Calculations on monoclinic (P21/c) ZrO2 with Er on 6.25% of the cation sites and compensating vacancies on 1.56% of the O sites (clamped to the polar phase's (111) plane at +2% biaxial strain, in its own lowest orientation, one quasi-random Zr30Er2O63 cell) with r²SCAN+rVV10 yield a mean Er charge state from Bader partitioning, positive for electron loss of 2.20 e, a mean Zr charge state from Bader partitioning, positive for electron loss of 2.67 e and a mean O charge state from Bader partitioning, positive for electron loss of -1.34 e.